Computed values

| compound | case | method | remark | lower bound on the imaginary frequency of the transition state [cm^-1] |
|---|---|---|---|---|
| GaN(10-10) with all top-layer Ga and N atoms singly terminated by OH and H, respectively | etch step *Ga + *OH + HF(g) + H2O(g) → *Ga-F + H2O(g) + H2O(g) (HF turning OH into H2O, with H2O as the proton's relay), 0.99 nm² cell | r2SCAN+rVV10 | - | 520 |
| H-covered Si₀.₅Ge₀.₅(100) surface (2×1, 1 H on each dimer atom) | etch step (*Ge)(*GeH)(*Si)SiF + HF(g) + H2O(g) → (*GeH)(*Si)SiF2 + *GeH + H2O(g) (HF breaking the Si-Ge back bond, with H2O as the proton's relay), at the Si that starts bonded to F at 1.61, Si at 2.36, Ge at 2.39 and Ge at 2.46 Å, whose 2.39 Å bond breaks, 1.22 nm² cell | r2SCAN+rVV10 | one random arrangement of the alloy; the saddle covers only a later part of the step | 217 |